[ωB97X-D3(BJ)] TiF4 + CH3CH2OH → Ti(CH3CH2O)F3 + HF (gas-phase protonolysis): d(Ti-F) for the reacting bond of reactant 1 = 1.74 Å, MBO(Ti–F) for the reacting bond in the first reactant = 0.98, Hirshfeld charge q_Ti in reactant 1 = 0.84 e, separation between the H and O atoms of the second reactant's reacting bond = 0.96 Å, Mayer's bond order for the reacting hydrogen-oxygen bond in the second-listed reactant = 0.98
[ωB97X-D3(BJ)] TiH2F2 + H2 → TiH3F + HF (gas-phase protonolysis): d(Ti-F) for the reacting bond of reactant 1 = 1.74 Å, MBO(Ti–F) for the reacting bond in the first reactant = 0.98, Hirshfeld charge q_Ti in reactant 1 = 0.68 e, second-reactant H-H bond length for the bond that reacts = 0.76 Å, Mayer bond order for the H-H bond of the second reactant that undergoes reaction = 1.00